DD-RSH-CAM gives Be on Mg's site in MgO (Fm-3m) (remark: the host's gap may be too wide) a trap level Et − Ev (0/+1) of 1.67 eV and a trap depth Ec − Et (0/+1) of 6.85 eV.
DD-RSH-CAM gives Ge on As's site in CuAu-ordered GaAlAs2 (P-4m2) (an ordered alloy) (remark: may be too deep; this method missed its lab check) a trap level Et − Ev (-1/0) of 0.36 eV and a trap depth Ec − Et (-1/0) of 1.68 eV.
r2SCAN+rVV10+SOC predicts that the O-adatom defect on free-standing monolayer GeS in the puckered phase (remark: one charge is never the lowest in HSE06 (negative U); an unsure charge correction; such values missed their lab check) has a trap level Et − Ev (-2/-1) of 1.67 eV, a trap depth Ec − Et (-2/-1) of 0.28 eV and a (-1/-2) charge transition level relative to the vacuum level of -3.66 eV.
HSE06 predicts that an adatom of H on the S face on free-standing monolayer MoSSe (Janus 2H) (remark: such values missed their lab check) has a trap level Et − Ev (0/+1) of 1.37 eV, a trap depth Ec − Et (0/+1) of 0.74 eV and a (+1/0) charge transition level relative to the vacuum level of -4.70 eV.
r2SCAN+rVV10 with HSE06 band edges + a hydrogenic model with r2SCAN's band mass gives lithium at an interstitial site in monoclinic As2Te3 (remark: a lower state may be missing; spin-orbit coupling matters here, and is left out; this method missed its lab check) a trap level Et − Ev (0/+1) of 0.76 eV and a trap depth Ec − Et (0/+1) of 0.00 eV.
r2SCAN gives interstitial oxygen in amorphous gallium zinc oxide (Ga:Zn = 5:1) (at a site where it rests at charge 0 as a peroxide ion, with O bonded to Ga at 1.94 Å, Ga at 2.27 Å, and O bonded to Ga at 1.92 Å, Zn at 2.25 Å, Ga at 2.32 Å) (remark: a learned potential made the glass; not checked against measurements, and a related check on crystals missed; one site in one model) a trap level Et − Ev (-2/0) of 0.57 eV.
r2SCAN+rVV10+SOC predicts that O on Bi's site in free-standing monolayer BiOCl (remark: the same atoms are lower as another defect; one charge is never the lowest in HSE06 (negative U); such values missed their lab check) has a trap level Et − Ev (+1/+2) of 0.00 eV, a trap depth Ec − Et (+1/+2) of 2.85 eV and a (+2/+1) charge transition level relative to the vacuum level of -7.74 eV.
r2SCAN gives an extra Ga atom in amorphous SiOₓ with x = 1.5 (mean over cells' lowest sites) (remark: not checked against measurements; the glass is a bond-switching model; a charge between them is left out, as it didn't stay on the guest; inside a band) a trap level Et − Ev (+1/+3) of -0.97 eV.